First-principles data

An O substitutional on C complexed with an O substitutional on C in 4H-SiC (4H polytype, charge +1, spin 1/2, on the hexagonal site of C and the hexagonal site of C, about C1 symmetry, nucleus: C with 4 Si at 1.85 to 1.90 Å, 4.93 Å from the atom with the most spin) was studied in DD-PBE0 on HSE06 geometries (remark: this charge is never the stable one), where its carbon-13 contact hyperfine coupling equals 19.9 MHz, its ¹³C anisotropic hyperfine parameter b (A∥ = a + 2b) equals 1.01 MHz and its Voronoi spin population of the atom equals 0.013 electrons.